DFT results

crystal & symmetry & case & method & remark & largest lasting magnetic moment of any d shell in the paramagnetic regime [μ_B] & largest equal-time local magnetic moment of any d shell [μ_B] \\
\hline
Mn3PtS8 & R-3m & neutral Mn-on-S antisite (next to 3 Mn), 24-atom cell & PBEsol+DMFT & doubtful: a label or description may not fit the structure that was computed & 4.129 & 4.241 \\